Within DFT-PBE, Cs2PbO3 (space group Cmcm) (remark: doubtful: it includes the strain energy of another functional's geometry) is found to have a formation enthalpy of -1.2 eV atom⁻¹. Within DFT-PBE, AuSe (space group Fm-3m) is found to have a computed VBM–CBM gap of 0.0 eV. In experiments on AuSe (β, C2/m), the band gap is 0.7 eV (bulk). Within DFT-PBE, TiW2Si2C5 (space group R3m) is found to have a formation enthalpy of 0.1 eV atom⁻¹. Within DFT-PBEsol, Ge2SSe (space group P21/m) (uniaxially strained by -2.4% along [100]) is found to have an electron band mass of 0.24 m_e. MgCaCl4 (space group P2/m) was studied in PBE+D3(BJ), where its m_h* (harmonic average over directions) equals 1.293 m_e, its G_VRH equals 11.30 GPa, its Young's modulus (Voigt–Reuss–Hill average) equals 28.67 GPa and its polycrystalline Poisson's ratio ν (Hill average) equals 0.268. Within rigid-ion Morse (force field), GeSi3O8 (space group C2/m) ((100) plane strained biaxially by -1%) is found to have a V/N of 9 Å³ per atom. Ga4AlN5 (space group I-4m2) was studied in DFT-PBE, where its V/N equals 12 Å³ per atom. Eu5Pt2Ga3 (space group Cmcm) was studied in PBE+U, where its total magnetic moment per atom equals 3.6 μ_B/atom. Within revTPSS, cubic SrTiO3 (space group Pm-3m) (on the lattice of CaTiO3) is found to have a computed VBM–CBM gap of 2.0 eV. Measurements on unstrained SrTiO3 (perovskite, Pm-3m) find a band gap of 3.3 eV. LiCa2YTi4O12 (space group I4/mmm) (at 4 gigapascals) was studied in PET-OMat-S+D3(BJ) (machine-learned potential), where its V/N equals 11 Å³ per atom. VZrSSe3 (space group P3m1) was studied in rev-vdW-DF2, where its total magnetic moment per atom equals 0.2 μ_B/atom. Within DFT-PBEsol, Ge5SiN8 (space group I-4) ((001) plane strained biaxially by +2%) (remark: doubtful) is found to have a m_h* (harmonic average over directions) of 1.462 m_e. zinc-blende GaSb (space group F-43m) (+3% uniaxial strain along [110]) was studied in DFT-PBE, where its V/N equals 30 Å³ per atom. MoAg (space group Pm-3m) was studied in DFT (LDA) (remark: without LO-TO splitting), where its ω_max(Γ) equals 180 cm^-1. PbSnSeTe (space group P4/mmm) was studied in PET-MAD-S 1.6 (machine-learned potential), where its formation enthalpy equals -0.4 eV atom⁻¹. Within PET-MAD-S 1.6 (machine-learned potential), Na6CS (space group Pmmm) (remark: without LO-TO splitting) is found to have an ω_max(Γ) of 344 cm^-1.